Compound	Space group	Case	Method	Surface energy per unit area [J m-2]	measured
cubic SrF2	Fm-3m	(110) surface, 4.1 Å film	PBEsol	0.51	SrF2 (fluorite, Fm-3m): surface energy 0.42 J/m² (controlled cleavage)
indium (In)	R$\bar{3}$m	(11$\bar{2}$0) slab, 9.0 Å thick layer	PBE	0.35	In (I4/mmm): mean surface energy 0.63 J/m² (generally measured just below melting point)